rev-vdW-DF2 gives C3GeSn2 [No. 156] (6 GPa) a ΔV/V0 of -6.766 %.

PBE predicts that Si2TiZr [No. 25] (10 GPa) has a ΔV/V0 of -7.308 %.

r²SCAN+rVV10 gives zinc silicon nitride (ZnSiN2) [No. 187] (3 GPa) a ΔV/V0 of -3.711 %.

r²SCAN predicts that Ba2N2O12Si6Sr [No. 143] (12 GPa) has a ΔV/V0 of -11.37 %.

PBEsol predicts that CoMo4Ru [No. 166] (1.5 GPa) has a ΔV/V0 of -0.715 %.

PBE gives Fe5Co2PdNi2 [P4/mmm] (at 2 GPa) a ΔV/V0 of -1.057 %.

rev-vdW-DF2 gives Si3C2Sn [P3m1] (at 4 GPa) a ΔV/V0 of -6.399 %.

PBE gives IrCo2Ni [P4/mmm] (at 8 GPa) a ΔV/V0 of -3.330 %.

PBEsol predicts that LiLaMo2O8 [I-4] (at 2 GPa) has a ΔV/V0 of -2.725 %.

PBE gives Mg2SSe [No. 156] (2 GPa) a ΔV/V0 of -3.649 %.

PBEsol gives O2PbSeZr [No. 123] (10 GPa) a ΔV/V0 of -7.692 %.

PBE+D3(BJ) predicts that WMoN2Br2 [P-6m2] (at 10 GPa) has a ΔV/V0 of -7.426 %.

PBEsol predicts that InN2Sc [No. 156] (3 GPa) has a ΔV/V0 of -2.122 %.

PBE predicts that Al2As4BGa [No. 8] (3 GPa) has a ΔV/V0 of -6.098 %.

PBEsol gives InAl [R-3m] (at 8 GPa) a ΔV/V0 of -10.36 %.

PBE predicts that Ge2STe [P4/mmm] (at 3 GPa) has a ΔV/V0 of -4.889 %.